Crystal  Case  Method  Remark  E_vac at the face with positive polarisation charge referenced to E_vac at the face with negative polarisation charge [eV]
a free-standing (001) film of 6 cation layers cut from polar orthorhombic (Pca21) ZrO2  polar axis c, in-plane lattice relaxed, with areas as cut, with 1 × (OH⁻ added on the positive face and H⁺ added on the negative face) per 27 Å² cell  LDA on r2SCAN+rVV10 geometries  not checked against measurements; sensitive to the arrangement of H  0.03
vacuum-separated Hf0.5Zr0.5O2 (001) slab containing 6 cation planes and constructed from the non-centrosymmetric orthorhombic structure (space group Pca2_1)  Ps along c, interleaved Hf and Zr atomic layers, each surface carrying 2 H2O and the positive one donating 1 H⁺ to the negative one, counts per 26 Å² cell  r2SCAN+rVV10  not checked against measurements; sensitive to the arrangement of H  0.53
vacuum-separated HfO2 (101) slab containing 7 cation planes and constructed from the non-centrosymmetric orthorhombic structure (space group Pca2_1)  bare slab, polar direction along c  PBEsol on r2SCAN+rVV10 geometries  not checked against measurements; it may have no barrier to the lower form; only metastable  -2.12